{"formula": "MnFeGe", "sg": "Pmmn", "case": "(001)-oriented surface, outermost layer Mn, subsurface Ge", "xc": "r2SCAN meta-GGA", "outer atoms move out from slab middle (Mn) [Å]": -0.14}
{"formula": "YInF6", "sg": "Fm-3m", "case": "S_{F}, in the growth that favours it most", "xc": "r2SCAN with HSE06 band edges", "remark": "further charges may be stable", "formation energy with Fermi level at valence band top (charge +3) [eV]": -5.96, "formation energy with Fermi level at valence band top (charge +2) [eV]": -3.80, "formation energy with Fermi level at valence band top (charge +1) [eV]": -1.41, "formation energy with Fermi level at valence band top (charge 0) [eV]": 2.16, "formation energy with Fermi level at valence band top (charge -1) [eV]": 7.25}
{"formula": "Sr4Ta2O9", "sg": "P63/m", "case": "Sr_{i}", "xc": "HSE06 hybrid DFT", "remark": "further charges may be stable", "transition level above valence band (+2/+1) [eV]": 4.35, "transition level below conduction band (+2/+1) [eV]": 1.54, "transition level above valence band (+1/0) [eV]": 4.49, "transition level below conduction band (+1/0) [eV]": 1.40}
{"formula": "rock-salt MgO", "case": "migration of the Al_{Mg}–V_{Mg} pair, singly negative", "xc": "HSE06 hybrid DFT", "remark": "this method missed its lab check", "migration barrier (in all three dimensions) [eV]": 2.18}